Simulation summary

## intermetallic Mg₃Rh₃Bi (R3̄m), (101̄0) facet
DFT-r2SCAN results
WF: 4.00 eV

## intermetallic NdCo₉Ga₄ (I4/mcm)
DFT-r2SCAN results
mean atomic volume: 13.4 Å³/atom